Q: What does r²SCAN+U give for Cr₂Al₃Y₃O₁₂ (space group Ia-3d, cubic)?
A: The μ_0M_s is 0.31 T.

Q: What does r²SCAN give for V4GaAl (space group P4/mmm)?
A: The largest sphere-integrated spin magnetic moment is 0.99 Bohr magnetons.

Q: What does r²SCAN give for AlLiNa₂As₂ (space group Cmce, orthorhombic)?
A: The distance to the convex hull is 0.0 meV per atom, the E_coh is 2.95 eV per atom and the density is 3.11 g/cm³.

Q: What does r²SCAN give for PtYLa₂ (space group Pnma, orthorhombic)?
A: The resistivity–mean free path product along the worst axis is 32.1 ×10⁻¹⁶ Ω m² and the spin polarization of the current is -6 %.